{"formula": "galena (PbS)", "sg": "Fm3̄m, #225", "case": "potassium in an interstitial position (Kᵢ)", "xc": "HSE06", "distance between K and its nearest neighbor S in the +1 charge state [Å]": 2.88}